We ran scalar-relativistic r2SCAN on the beryllium–thallium neutral-atom pair in isolation (lowest electronic state found, the interaction energy over the bare nuclei's repulsion) (remark: not checked against measurements; lacks spin-orbit coupling, which matters here) and found that its ratio of the interatomic potential to the unscreened nuclear Coulomb repulsion at 0.7 Å is 0.0296, its ratio of the interatomic potential to the unscreened nuclear Coulomb repulsion at 0.8 Å is 0.0208, its ratio of the interatomic potential to the unscreened nuclear Coulomb repulsion at 0.9 Å is 0.0148, its ratio of the interatomic potential to the unscreened nuclear Coulomb repulsion at 1 Å is 0.0106, its ratio of the interatomic potential to the unscreened nuclear Coulomb repulsion at 1.1 Å is 0.00765 and its ratio of the interatomic potential to the unscreened nuclear Coulomb repulsion at 1.2 Å is 0.00556.
When the gas-phase dissociative electron attachment e⁻ + AlH2(SiMe3) → AlH2 + SiMe3⁻ is calculated with PBE0-D3(BJ)//ωB97X-D3(BJ) (remark: not checked against measurements), the thermochemical threshold Eth(0 K) is 2.08 eV.
We ran rev-vdW-DF2 on the reaction CCH2CHCH(O)CHC* → CHCH(O)CHC* + CH2C* on Ru(0001) and found that its dTS(C–C) of the breaking bond is 1.98 angstrom, its transition-state imaginary-mode wavenumber with immobile slab atoms, sign dropped is 217 cm⁻¹, its net Bader charge on the adsorbate in the activated complex is -1.64 e and its zero-point energy correction to the forward activation energy is -0.05 eV.
We ran transition-state theory on rev-vdW-DF2//r2SCAN+rVV10 (no better than guessing on published processes) on the initial uptake of Mo(CO)6 with no inhibitor on Cu2O(100) with 5.6 bridging OH per nm² (a model of copper's native oxide) versus amorphous SiO2 with 4.1 OH per nm² (precursor at 10 Pa) (remark: this method missed its lab check on sticking probabilities; first steps on ideal surfaces, not a film's selectivity; one patch of a glass that a learned potential made; the slab has a lower form; this approach missed its lab check on selectivity) and found that its log₁₀ of the uptake-rate ratio of oxidized Cu to SiO2 at 150 °C is -2.3, its log₁₀ of the uptake-rate ratio of oxidized Cu to SiO2 at 250 °C is -1.9 and its log₁₀ of the uptake-rate ratio of oxidized Cu to SiO2 at 350 °C is -1.7.
We ran LAK on r2SCAN geometries on an O atom (bonded to 3 Ga; 2.22 Å from the defect) at an O vacancy holding one H (charge -1; as H on metal; the missing O was bonded to 3 Ga; nearest metals Ga at 1.4 Å, Ga at 1.6 Å, Ga at 2.2 Å, Ga at 3.4 Å and Zn at 3.4 Å) in gallium zinc oxide (amorphous, 2 Ga per 1 Zn) (remark: such values missed their lab check; a learned potential made the glass; metals trap two of the electrons, and in HSE06 such forms are almost never as stable as charge +1) and found that its NQCC C_Q for ¹⁷O is 5.78 MHz.
When the (775) facet of Al (space group Fm-3m) (unreconstructed, vicinal to (111)) is calculated with DFT (PBEsol) (remark: not checked against measurements), the work function φ is 4.11 eV. In experiments on Al (Fm-3m), the work function is 4.08 eV (approximate, electrode metal).
When a Cl atom (bonded to Si; accepting 2 H bonds from N; one of 2 alike) of intact adsorbed SiCl4 on a-Si3N4 with 4.3 NH2/nm² and 4.3 NH/nm² (coverage 0.86 per nm²) is calculated with r2SCAN on r2SCAN+rVV10 geometries (remark: one small patch, and a learned potential made the glass; the surface is metastable, as it has a lower form; a bond of the surface opens), the Bader atomic charge q(Cl) in the electronic ground state is -0.75 e, the Cl Bader charge (core-hole state, incl. hole charge) is -0.01 e, the Bader electron gain ΔN of the adsorbate in response to core ionization (overestimates the transferred charge) is 0.14 and the CLS_max − CLS_min for Cl 2p3/2 over like atoms (initial state) is 0.31 eV.
When an O atom (neighbours Zn at 1.95 Å (which has 4 O), In at 2.09 Å (6 O), In at 2.11 Å (6 O)) in indium zinc oxide (amorphous, 2 In per 1 Zn) (defect-free, quenched sample 2) is calculated with HSE06 ΔSCF on r2SCAN geometries (remark: not checked against measurements; a learned potential made the glass), the O 1s chemical shift in binding energy, referenced to the average of all O sites in the defect-free film is -0.55 eV.
We ran r2SCAN+rVV10 on the band of the antisymmetric C-H stretch of CH3 bonded to N (the lower in wavenumber of 2 such; 3 modes per cell) at the reacting site after the step N-H* + Hf(NEtMe)4 → N-Hf(NEtMe)3* + HNEtMe on α-cristobalite SiO2(101) surface with 4.9 NH2/nm² (1.6 nm² cell) (remark: such values missed their lab check in r2SCAN+rVV10; one of several forms of this termination; the product may have lower forms) and found that its lower end of the band's harmonic frequency range is 2959 cm⁻¹, its harmonic wave number of the uppermost mode in the band is 2972 cm⁻¹, its harmonic wavenumber ν̃ probed by a surface-normal electric field is 2969 cm⁻¹ and its harmonic IR band position for light polarized parallel to the surface is 2964 cm⁻¹.
We ran TASK on an O vacancy near the interface of amorphous Al2O3 on amorphous InGaZnO4 (4.3 Å into the amorphous Al2O3 from interface 1, at a site bonded to 4 Al) (remark: one site in one model; includes a wider rearrangement of the stack; a lower structure may be missing; the same calculation in HSE06 missed its lab check) and found that its effective correlation energy U_eff at charge state +1 is -0.09 eV.
We ran RPBE//rev-vdW-DF2 on the (011) facet of Ni2Si (space group Pnma) (outer planes as cut: Si2/Si2/Ni2/Ni2 at depths of 0.0/0.9/1.1/1.9 Å, axes: 5.0 × 3.7 × 7.0 Å) (remark: not checked against measurements) and found that its work function φ is 4.74 eV. When Ni2Si (Pnma) is measured, the work function is 4.94 eV.
We ran PBE0-D3(BJ) on gaseous Co(CF3)(CO)4 and found that its electric dipole moment is 2.94 D, its HOMO level is -8.06 eV, its calculated HOMO/LUMO gap, ΔEH-L is 6.47 eV, its ZPE is 126.6 kJ/mol, its molar entropy under standard conditions of pressure, 298 K is 472 J/(mol K) and its harmonic frequency of the strongest IR band is 2160 cm⁻¹.